According to LDA, L1₁-ordered CuPt(11-20) surface (8.2 Å film) has a vacuum work function of 5.27 eV. According to r2SCAN, neutral Se_S (site 2 of 2) in rhombohedral ordered MgS0.5Se0.5 (space group R3m) (32-atom cell, from the pure elements) has a formation enthalpy of 0.38 eV. According to RPBE, tetragonal tin monophosphide (space group I4mm) has a ΔHf of 0.02 eV per atom. According to PBEsol, tetragonal NbTi2N3(001) surface (space group I4/mmm) (12.8 Å film) has a density of electronic states g(E) within roughly 0.2 eV on either side of the Fermi level of 0.470 states/eV per atom. At the PBE level, monoclinic ordered In0.5Ga0.3Al0.2As (space group Pm) shows a ΔE_mix vs. Cm In4AlAs5 and Cm Ga4AlAs5 of 9.397 meV atom⁻¹. At the r2SCAN level, monoclinic ordered In0.25Al0.75As(010) surface (space group Cm) (10.2 Å film) (remark: doubtful: it includes the strain energy of another functional's geometry) shows a specific surface energy of 0.68 J/m2. At the GFN1-xTB (tight binding) level, monoclinic Al3In3P3SbAs2 (space group Pm) shows a largest normal-mode wavenumber at the simulation cell's Brillouin-zone center of 411.9 cm^-1. At the PBEsol level, neutral V_C in rhombohedral Ti2CN (space group R-3m) (28-atom cell) shows a density of electronic states g(E) within roughly 0.4 eV on either side of the Fermi level of 0.315 states/eV per atom. According to r2SCAN+D3(BJ), Si5GeN8 (space group I-4) has an average ε∞ of 4.530. At the PBEsol level, B2 FeCo(110) surface (space group Pm-3m) (5.9 Å film) shows a density of electronic states g(E) within roughly 0.2 eV on either side of the Fermi level of 0.750 states/eV per atom, a spin polarisation near the Fermi level of -55.75 % and a largest single-site spin moment (m_max) of 2.816 Bohr magnetons. According to PET-OMat-S (machine-learned potential), a neutral Sn interstitial in SnSSe (space group Imma) (24-atom cell, from the pure elements) has a formation enthalpy of 0.21 eV. At the PET-OMat-S (machine-learned potential) level, trigonal Ni2Co (space group P-3m1) shows a lowest Γ-point phonon frequency excluding acoustic modes (imaginary reported as negative) of 120.8 cm^-1. At the PET-OMAD-S+D3(BJ) (machine-learned potential) level, a 2D sheet of monoclinic ordered Hf0.5Zr0.5S1.25Se0.75 (space group Cm) (2 layers) shows a cleavage energy of 0.72 J/m2. At the r2SCAN+D3(BJ) level, triclinic ordered HfSTe0.5Se0.5 (space group P-1) (remark: doubtful) shows an effective mass of electrons of 0.52 m₀. At the LDA level, trigonal ordered Mg0.5Zn0.5Se(11-20) surface (space group P3m1) (8.2 Å film) shows a computed energy band gap of 2.30 eV. At the rev-vdW-DF2 level, a 2D sheet of monoclinic PbGeO2 (space group Pc) (2 layers) shows an average nearest-neighbour interatomic distance of 2.003 Å, a thickness between the outermost atoms of 8.414 Å and an average interlayer spacing of 5.657 Å. At the MS2 level, tetragonal HfSi4C5(100) surface (space group I-4) (10.6 Å film) shows a CBM depth below vacuum of 4.89 eV. According to PBE, monoclinic ordered Ta0.5Nb1.5GeSe (space group C2) has a V/N of 17.8 Å³ per atom. According to LDA, a 2D sheet of orthorhombic titanium oxybromide (space group Pmmn) (1 layer) has a vacuum work function of 5.08 eV. Experimentally, SiO2 (amorphous) has a mean surface energy of 0.259 J/m² (296 K, surface enthalpy, dried precipitated silica gel, heat of solution calorimetry). According to rigid-ion Morse (force field), tetragonal silica(100) surface (space group I41/amd) (5.3 Å film) has a specific surface energy of 1.64 J/m2. According to PBEsol, trigonal MoHfCN (space group P3) has a density of electronic states g(E) within roughly 0.4 eV on either side of the Fermi level of 0.313 states/eV per atom. In experiments on Pt (Fm-3m), the mean surface energy is 2.28 J/m² (solid at melting point). At the MACE-MPA-0 (machine-learned potential) level, the (110) surface of Pt (space group Fm-3m) (5.6 Å film) shows a specific surface energy of 1.98 J/m2. According to PBE, trigonal lanthanum yttrium oxide(11-20) surface (space group P3m1) (5.7 Å film) (remark: doubtful: it includes the strain energy of another functional's geometry) has a specific surface energy of 1.11 J/m2. According to vdW-DF2, neutral O_i in tetragonal ordered Hf0.5Zr0.25Ti0.25O2 (space group I-42m) (24-atom cell) has a computed widest DOS gap near the Fermi level EF of 3.019 eV and a computed ε(lowest unoccupied) − ε(highest occupied) of 3.019 eV.